Simulation summary

Within LAK ΔSCF on r2SCAN geometries, an In atom (with a share of the trapped electrons; neighbours O at 2.14, 2.21, 2.23 and 2.29 Å; nearest metal Zn at 2.57 Å; 1.68 Å from the defect) at an O vacancy (charge 0; the missing O was bonded to 3 In and 1 Zn; nearest metals In at 1.7 Å, Zn at 2.0 Å, In at 2.5 Å, In at 2.9 Å and In at 2.9 Å) in a-InGaZnO4 (low density, 5.53 g/cc) (remark: not checked against measurements; a learned potential made the glass) is found to have an indium 3d core-level binding energy minus its mean value in the film without defects of -0.62 eV.